1. Li2PbF6(11-20) surface (space group P-31m), 10.1 Å thick film: DFT-PBEsol E_surf 0.78 J/m²
2. Ca3Ga2Ge2(010) surface (space group Immm), 8.9 Å thick film: DFT-PBEsol E_surf 1.03 J/m²
3. CrRu3 (space group P63/mmc), (0001) surface, 6.3 Å film: DFT-r2SCAN (remark: doubtful) E_surf 2.25 J/m²
4. KAgC2(110) surface (space group P4/mmm), 12.0 Å thick film: DFT-HSE06 E_surf 0.14 J/m²
5. BiSO(100) surface (space group I4/mmm), 3.9 Å thick film: MACE-MPA-0 (machine-learned potential) E_surf 0.32 J/m²
6. Au8Al(100) surface (space group C2/m), 4.4 Å thick film: EAM (force field) E_surf 1.17 J/m²
7. Rb2NiSb2(100) surface (space group Cmcm), 11.0 Å thick film: DFT-r2SCAN E_surf 0.29 J/m²
8. Ta2Ir2AlSb(110) surface (space group I-42d), 6.4 Å thick film: DFT-HSE06 (remark: doubtful: it includes the strain energy of another functional's geometry) E_surf 2.47 J/m²